r2SCAN+U predicts that GeNi3O6 (space group R-3) has a largest local moment of 1.65 μB, a net magnetization of 0.00 T and a ferromagnetic stabilization energy relative to the lowest competing magnetic order of -1 meV per magnetic atom. phonons at Γ and the response to a field (r2SCAN+rVV10) gives W3Te4Se2 (space group C2/c) (temperature: 900, bands: hse06, carriers: electrons, doping: 19) a static dielectric constant used in AMSET of 14.0 and a ħω_po of 25 meV. r2SCAN predicts that GaP2 (space group Cmc2_1) (carriers: holes, per-atom: 0.05) has a r2SCAN superconducting transition temperature at a doping of 0.05 holes per atom of 0.0 K, a r2SCAN superconducting transition temperature from anisotropic theory with 0.05 holes per atom of 0.0 K, a r2SCAN electron-phonon coupling constant λ at a doping of 0.05 holes per atom of 0.24 and an Allen–Dynes log-average phonon frequency (0.05 holes/atom, r2SCAN) of 19.9 meV. r2SCAN gives zuktamrurite (FeP2) a ρ_calc of 5.19 g/cm³, an energy relative to competing phases of -37 meV atom⁻¹ and a cohesive energy of 4.25 eV atom⁻¹. When it is measured, the density is 5.12 g/cm³ (X-ray). r2SCAN predicts that the (2 0 1) surface of As4Si11 (space group C2/m) has a γ_surf of 0.87 J/m². r2SCAN+U predicts that FeO24Rh15 (space group P1) has a calculated band-gap energy of 0.90 eV. r2SCAN predicts that paramontroseite O2V (space group Pnma) has a rigidity modulus of 59 GPa and an E of 145 GPa. r2SCAN gives Cd4Cu5Mg (space group P4/m) an atomic volume of 15.5 Å^3/atom. r2SCAN+rVV10 with the gap of G0W0@r2SCAN, with independent particles gives Bi2SiO5 (space group Cmc21) (gap: G0W0, wavelength: 193, period: 100, width: 30, height: 150) a film refractive index at 193 nm of 3.22 and a film extinction coefficient at 193 nm of 0.72. TASK predicts that O5PTa (space group Cc) has a TASK-calculated energy separation between the lowest direct gap and the fundamental gap of 0.00 eV. phonons alone in r2SCAN, at 300 K predicts that Be2C7Ti6 (space group R-3m) has an electron mean free path λ at 300 K (r2SCAN) of 22.7 nm. r2SCAN predicts that the (1 0 2) surface of HMo3V2 (space group I-4m2) has a γ_surf of 3.04 J/m².